## Nb2B (Cmcm), spin-orbit: if heavy
r²SCAN with the coupling to phonons results
Sommerfeld coefficient γ (r2SCAN, SOC-corrected where applicable): 6.04 mJ/(mol K²)

## TiGe (Cmcm), spin-orbit: if heavy
r²SCAN with the coupling to phonons results
Sommerfeld coefficient γ (r2SCAN, SOC-corrected where applicable): 2.85 mJ/(mol K²)